Simulation summary

compound & system & functional & remark & result \\
\hline
a-InGaZnO$_4$ (cooling rate 3 K/ps) & O atom (neighbours In at 2.02 Å (which has 5 O), In at 2.05 Å (5 O), In at 2.17 Å (5 O); 2.24 Å from the defect) at an O vacancy (charge +2; the missing O was bonded to 3 In; nearest metals In at 2.3 Å, In at 2.6 Å, In at 2.7 Å, Ga at 2.8 Å and Ga at 3.1 Å), broadening width 1 eV, energies corrected to reproduce the experimental peak in ZnO & LAK with a full core hole on r2SCAN geometries & not checked against measurements; a learned potential made the glass & O K-edge absorption cross section at the 1st of 3 peaks 0.82 Mb; O K-edge absorption cross section at the 2nd of 3 peaks 0.70 Mb; O K-edge absorption cross section at the 3rd of 3 peaks 0.70 Mb \\
amorphous In-Zn oxide (In:Zn = 1:1) & O atom (neighbours Zn at 1.87 Å (which has 4 O), Zn at 1.91 Å (4 O), In at 2.00 Å (5 O)), defect-free, quenched sample 1, 1 eV broadening, energy scale calibrated to ZnO's measured peak & LAK with a full core hole on r2SCAN geometries & not checked against measurements; a learned potential made the glass & O K-edge absorption cross section at the 1st of 4 peaks 0.88 Mb; O K-edge absorption cross section at the 2nd of 4 peaks 0.73 Mb; O K-edge absorption cross section at the 3rd of 4 peaks 0.46 Mb; O K-edge absorption cross section at the 4th of 4 peaks 0.41 Mb \\
amorphous In-Ga mixed oxide with a molar In-to-Ga ratio of 3:1 & O atom (neighbours Ga at 1.88 Å (which has 4 O), Ga at 1.91 Å (4 O), In at 2.19 Å (5 O), In at 2.55 Å (6 O); 2.25 Å from the defect) at an O vacancy (charge +2; the missing O was bonded to 4 In and 1 Ga; nearest metals Ga at 2.2 Å, In at 2.2 Å, In at 2.4 Å, In at 2.5 Å and In at 2.6 Å), broadening width 1 eV, energies corrected to reproduce the experimental peak in ZnO & r2SCAN with half a core hole & not checked against measurements; a learned potential made the glass; includes a lasting rearrangement of the glass & O K-edge absorption cross section at the 1st of 2 peaks 1.12 Mb; O K-edge absorption cross section at the 2nd of 2 peaks 0.84 Mb \\
In-Ga-Zn oxide (amorphous, 1:1:4 metal atomic ratio) & O atom (neighbours Zn at 1.93 Å (which has 2 O), Zn at 2.05 Å (4 O), In at 2.14 Å (5 O), In at 2.15 Å (5 O); 3.14 Å from the defect) at an O vacancy (charge 0; the missing O was bonded to 1 In and 3 Zn; nearest metals Zn at 1.5 Å, Zn at 1.7 Å, Zn at 1.8 Å, In at 2.3 Å and Zn at 3.3 Å), broadening width 1 eV, energies corrected to reproduce the experimental peak in ZnO & r2SCAN with a full core hole & not checked against measurements; a learned potential made the glass & O K-edge absorption cross section at the 1st of 3 peaks 0.80 Mb; O K-edge absorption cross section at the 2nd of 3 peaks 0.86 Mb; O K-edge absorption cross section at the 3rd of 3 peaks 0.43 Mb \\
amorphous In-Ga-Zn oxide (In:Ga:Zn = 1:3:6) & mean spectrum of 8 random O atoms, defect-free, quenched sample 4, 1 eV broadening, energy scale calibrated to ZnO's measured peak & LAK with a full core hole on r2SCAN geometries & not checked against measurements; a learned potential made the glass & O K-edge XANES peak cross-section (only peak) 0.91 Mb \\
In-Ga-Zn oxide (amorphous, 5:1:6 metal atomic ratio) & O atom (neighbours Zn at 1.90 Å (which has 4 O), Zn at 1.96 Å (4 O), Zn at 1.98 Å (5 O), Zn at 2.03 Å (4 O)), defect-free quenched configuration #2, spectral broadening 1 eV, measured ZnO peak used as the energy calibration standard & LAK with a full core hole on r2SCAN geometries & not checked against measurements; a learned potential made the glass & O K-edge absorption cross section at the 1st of 2 peaks 1.11 Mb; O K-edge absorption cross section at the 2nd of 2 peaks 0.55 Mb \\
In-Ga-Zn oxide (amorphous, 2:1:2 metal atomic ratio) & O atom (neighbours Zn at 1.95 Å (which has 4 O), In at 2.09 Å (6 O), In at 2.16 Å (6 O), In at 2.26 Å (6 O)), defect-free quenched configuration #2, spectral broadening 1 eV, measured ZnO peak used as the energy calibration standard & r2SCAN with a full core hole & not checked against measurements; a learned potential made the glass & O K-edge absorption cross section at the 1st of 2 peaks 1.04 Mb; O K-edge absorption cross section at the 2nd of 2 peaks 0.90 Mb \\
In-Ga-Zn oxide (amorphous, 3:1:2 metal atomic ratio) & O atom (neighbours Ga at 1.81 Å (which has 4 O), Zn at 1.90 Å (5 O), In at 2.23 Å (6 O); 3.4 Å from the defect) at an O vacancy (charge 0; the missing O was bonded to 2 In and 1 Ga; nearest metals In at 1.7 Å, In at 2.3 Å, Ga at 2.4 Å, Ga at 3.1 Å and Zn at 3.5 Å), broadening width 1 eV, energies corrected to reproduce the experimental peak in ZnO & LAK with a full core hole on r2SCAN geometries & not checked against measurements; a learned potential made the glass; it may ionize in a larger cell & O K-edge absorption cross section at the 1st of 3 peaks 0.85 Mb; O K-edge absorption cross section at the 2nd of 3 peaks 0.83 Mb; O K-edge absorption cross section at the 3rd of 3 peaks 0.45 Mb \\
In-Ga-Zn oxide (amorphous, 1:3:2 metal atomic ratio) & O atom (neighbours Ga at 1.86 Å (which has 5 O), Ga at 1.87 Å (4 O), In at 2.18 Å (5 O)), defect-free quenched configuration #3, spectral broadening 1 eV, measured ZnO peak used as the energy calibration standard & LAK with a full core hole on r2SCAN geometries & not checked against measurements; a learned potential made the glass & O K-edge absorption cross section at the 1st of 4 peaks 0.95 Mb; O K-edge absorption cross section at the 2nd of 4 peaks 0.66 Mb; O K-edge absorption cross section at the 3rd of 4 peaks 0.63 Mb; O K-edge absorption cross section at the 4th of 4 peaks 0.37 Mb \\
amorphous In-Ga mixed oxide with a molar In-to-Ga ratio of 1:1 & O atom (of a hydroxyl; neighbours In at 2.18 Å (which has 6 O), In at 2.19 Å (6 O); H at 0.981 Å; 0.98 Å from the defect) at interstitial H (charge +1; as a hydroxyl; nearest metals In at 2.7 Å, In at 2.7 Å, In at 2.7 Å, Ga at 3.0 Å and In at 3.3 Å), broadening width 1 eV, energies corrected to reproduce the experimental peak in ZnO & LAK with a full core hole on r2SCAN geometries & not checked against measurements; a learned potential made the glass & O K-edge absorption cross section at the 1st of 3 peaks 0.81 Mb; O K-edge absorption cross section at the 2nd of 3 peaks 1.04 Mb; O K-edge absorption cross section at the 3rd of 3 peaks 1.15 Mb \\
In-Ga-Zn oxide (amorphous, 1:2:1 metal atomic ratio) & O atom (of a hydroxyl; neighbours Ga at 1.87 Å (which has 4 O), In at 2.21 Å (6 O), Zn at 2.30 Å (5 O); H at 0.977 Å; 0.98 Å from the defect) at interstitial H (charge +1; as a hydroxyl; nearest metals Ga at 2.4 Å, Zn at 2.7 Å, In at 2.7 Å, Ga at 2.8 Å and In at 3.0 Å), broadening width 1 eV, energies corrected to reproduce the experimental peak in ZnO & LAK with a full core hole on r2SCAN geometries & not checked against measurements; a learned potential made the glass & O K-edge absorption cross section at the 1st of 2 peaks 1.60 Mb; O K-edge absorption cross section at the 2nd of 2 peaks 0.66 Mb \\
In-Ga-Zn oxide (amorphous, 2:1:1 metal atomic ratio) & O atom (neighbours Ga at 1.85 Å (which has 4 O), Zn at 1.87 Å (3 O), Zn at 2.00 Å (5 O)), defect-free quenched configuration #2, spectral broadening 1 eV, measured ZnO peak used as the energy calibration standard & r2SCAN with a full core hole & not checked against measurements; a learned potential made the glass & O K-edge absorption cross section at the 1st of 4 peaks 0.89 Mb; O K-edge absorption cross section at the 2nd of 4 peaks 0.88 Mb; O K-edge absorption cross section at the 3rd of 4 peaks 0.77 Mb; O K-edge absorption cross section at the 4th of 4 peaks 0.61 Mb \\
amorphous In-Ga-Zn oxide (In:Ga:Zn = 4:2:3) & O atom (neighbours Ga at 1.89 Å (which has 5 O), Zn at 2.08 Å (5 O), In at 2.10 Å (6 O), In at 2.26 Å (6 O)), defect-free, quenched sample 4, 1 eV broadening, energy scale calibrated to ZnO's measured peak & LAK with a full core hole on r2SCAN geometries & not checked against measurements; a learned potential made the glass & O K-edge absorption cross section at the 1st of 5 peaks 1.14 Mb; O K-edge absorption cross section at the 2nd of 5 peaks 0.58 Mb; O K-edge absorption cross section at the 3rd of 5 peaks 0.68 Mb; O K-edge absorption cross section at the 4th of 5 peaks 0.64 Mb; O K-edge absorption cross section at the 5th of 5 peaks 0.41 Mb \\
In-Ga-Zn oxide (amorphous, 10:1:1 metal atomic ratio) & O atom (neighbours In at 2.13 Å (which has 5 O), In at 2.14 Å (5 O), In at 2.16 Å (5 O), In at 2.22 Å (6 O)), defect-free melt-quenched model 3, after rearrangement to a lower-energy configuration, 1 eV broadening, energies calibrated against the measured peak of ZnO & LAK with a full core hole on r2SCAN geometries & not checked against measurements; a learned potential made the glass & O K-edge absorption cross section at the 1st of 4 peaks 0.92 Mb; O K-edge absorption cross section at the 2nd of 4 peaks 0.66 Mb; O K-edge absorption cross section at the 3rd of 4 peaks 0.60 Mb; O K-edge absorption cross section at the 4th of 4 peaks 0.43 Mb \\
In-Ga-Zn oxide (amorphous, 5:1:3 metal atomic ratio) & O atom (neighbours Ga at 1.83 Å (which has 4 O), In at 2.03 Å (5 O), In at 2.15 Å (6 O)), defect-free quenched configuration #3, spectral broadening 1 eV, measured ZnO peak used as the energy calibration standard & r2SCAN with a full core hole & not checked against measurements; a learned potential made the glass & O K-edge absorption cross section at the 1st of 3 peaks 0.85 Mb; O K-edge absorption cross section at the 2nd of 3 peaks 0.52 Mb; O K-edge absorption cross section at the 3rd of 3 peaks 0.39 Mb \\
In-Ga-Zn oxide (amorphous, 3:1:1 metal atomic ratio) & O atom (neighbours Ga at 1.83 Å (which has 4 O), Ga at 2.06 Å (5 O), In at 2.07 Å (5 O)), defect-free quenched configuration #3, spectral broadening 1 eV, measured ZnO peak used as the energy calibration standard & r2SCAN with a full core hole & not checked against measurements; a learned potential made the glass & O K-edge absorption cross section at the 1st of 3 peaks 0.82 Mb; O K-edge absorption cross section at the 2nd of 3 peaks 0.90 Mb; O K-edge absorption cross section at the 3rd of 3 peaks 0.37 Mb \\
Ga$_2$O$_3$ in the amorphous phase & O atom (neighbours Ga at 1.88 Å (which has 4 O), Ga at 1.89 Å (4 O), Ga at 1.95 Å (5 O); 1.97 Å from the defect) at an O vacancy (charge +2; the missing O was bonded to 2 Ga; nearest metals Ga at 2.4 Å, Ga at 2.7 Å, Ga at 3.0 Å, Ga at 3.3 Å and Ga at 3.5 Å), broadening width 1 eV, energies corrected to reproduce the experimental peak in ZnO & r2SCAN with a full core hole & not checked against measurements; a learned potential made the glass & O K-edge absorption cross section at the 1st of 4 peaks 1.67 Mb; O K-edge absorption cross section at the 2nd of 4 peaks 0.63 Mb; O K-edge absorption cross section at the 3rd of 4 peaks 0.69 Mb; O K-edge absorption cross section at the 4th of 4 peaks 0.67 Mb \\
In-Ga-Zn oxide (amorphous, 1:1:2 metal atomic ratio) & O atom (neighbours Zn at 1.85 Å (which has 3 O), Zn at 2.01 Å (4 O), Zn at 2.02 Å (4 O), In at 2.24 Å (6 O)), defect-free quenched configuration #1, spectral broadening 1 eV, measured ZnO peak used as the energy calibration standard & r2SCAN with a full core hole & not checked against measurements; a learned potential made the glass & O K-edge absorption cross section at the 1st of 3 peaks 0.96 Mb; O K-edge absorption cross section at the 2nd of 3 peaks 0.75 Mb; O K-edge absorption cross section at the 3rd of 3 peaks 0.71 Mb \\
amorphous In2O3 & O atom (neighbours In at 2.06 Å (which has 6 O), In at 2.06 Å (6 O), In at 2.10 Å (6 O)), defect-free, quenched sample 3, 1 eV broadening, energy scale calibrated to ZnO's measured peak & LAK with a full core hole on r2SCAN geometries & not checked against measurements; a learned potential made the glass & O K-edge absorption cross section at the 1st of 2 peaks 0.83 Mb; O K-edge absorption cross section at the 2nd of 2 peaks 0.74 Mb \\